When Ca2NBr [R-3m] (+2.25% biaxial strain in the (0001) plane) is calculated with rev-vdW-DF2, the calculated smallest direct gap is 2.378 eV.
We ran r²SCAN on CdI2-type PtSe₂ and found that its density of states within about 0.2 eV of the Fermi level is 0.196 states/eV per atom.